First-principles data

* rhombohedral ordered LaCsSe0.75S0.25Te in R3m: r²SCAN+D4 cell volume per atom 39.1 A^3/atom
* LaAu2Ge2 in Fmmm: r²SCAN cell volume per atom 21.0 A^3/atom
* Hg5Se2Te3 in I-4m2: PBEsol cell volume per atom 32.4 A^3/atom
* tetragonal ordered WMn2Ge0.5Si0.5 in P4/mmm: r²SCAN+rVV10 cell volume per atom 12.2 A^3/atom